First-principles data

* R-3m KLaO2(10-14) on Fm-3m SrS(100): r2SCAN+rVV10 with HSE06 band edges valence band offset of KLaO₂ with respect to SrS -0.59 eV, conduction band offset of KLaO₂ with respect to SrS 1.12 eV
* P213 RuSi(100) on Pnma PbBr2(100): r2SCAN+rVV10 with HSE06 band edges valence band offset of RuSi with respect to PbBr₂ 2.60 eV
* amorphous B0.9Nb0.1O1.6 on GaN: r2SCAN with hybrid band edges (remark: a learned potential made the glass) ΔEv (barrier for holes) 2.28 eV
* ThN (100) on top of Sb₂Te₃ (0001): r2SCAN+rVV10 (remark: this method failed a lab check: work of separation) work of separation per unit area 1.54 J/m²
* Dy/SiGe (110): r2SCAN interfacial energy σ -1.94 J/m²
* Pb/Ga₂AsSb (110): r2SCAN interfacial energy σ 0.48 J/m²
* hexagonal NbN (101̄0) contact to Sr₂Ta₂O₇ (010): r2SCAN+rVV10 with HSE06 band edges (remark: this method failed a lab check: a barrier's change between two metals on one substrate) n-type barrier height 1.30 eV, p-type barrier height 3.06 eV
* P6/mmm TaB2(10-11) on Fm-3m NiO(100): r2SCAN+rVV10 shortest interfacial contact distance 2.12 Å, interface dipole barrier 0.33 eV
* GdSb (100) on top of HfN (100): r2SCAN+rVV10 work of separation per unit area 1.57 J/m², shortest interfacial contact distance 2.67 Å, contact potential 1.93 eV
* Pt (100) contact to RuAs₂ (101): r2SCAN+rVV10 with HSE06 band edges (remark: this method failed a lab check: a barrier's change between two metals on one substrate) n-type barrier height 0.48 eV, p-type barrier height 0.51 eV
* Hg₀.₂₅Zn₀.₆₂₅Mg₀.₁₂₅Se/Hg₀.₁₂₅Mg₀.₈₇₅S₀.₆₂₅Te₀.₃₇₅ interface on a (001) InP substrate: HSE06 with spin–orbit coupling conduction band offset of Hg₀.₁₂₅Mg₀.₈₇₅S₀.₆₂₅Te₀.₃₇₅ with respect to Hg₀.₂₅Zn₀.₆₂₅Mg₀.₁₂₅Se 0.705 eV, valence band offset of Hg₀.₂₅Zn₀.₆₂₅Mg₀.₁₂₅Se with respect to Hg₀.₁₂₅Mg₀.₈₇₅S₀.₆₂₅Te₀.₃₇₅ -0.037 eV, calculated Eg(Hg₀.₂₅Zn₀.₆₂₅Mg₀.₁₂₅Se) 1.504 eV, calculated Eg(Hg₀.₁₂₅Mg₀.₈₇₅S₀.₆₂₅Te₀.₃₇₅) 2.172 eV
* TiO₂ (100) [P4₂/mnm] on top of AlAs (100): r2SCAN+rVV10 work of separation per unit area 0.97 J/m², shortest interfacial contact distance 1.77 Å, interface dipole barrier -0.03 eV
* WP₂ (010) on top of BiTaO₄ (110): r2SCAN+rVV10 (remark: this method failed a lab check: work of separation) work of separation per unit area 1.25 J/m²
* Cu (100) on top of TiO₂ (112) [I4₁/amd]: r2SCAN+rVV10 shortest interfacial contact distance 1.94 Å, interface dipole barrier -0.84 eV
* CuBSe₂ (110) on top of La₂SiO₅ (101̄): r2SCAN+rVV10 work of separation per unit area 0.52 J/m², shortest interfacial contact distance 1.99 Å, interface dipole barrier 0.41 eV
* IrSi/InAlAs₂ (001): r2SCAN with HSE06 band edges (remark: this method failed a lab check: a barrier's change between two contacts on one III–V crystal; this method failed a lab check: a barrier's change between two nitrides or other such compounds on Si or Ge) n-type barrier height 0.52 eV, p-type barrier height 0.84 eV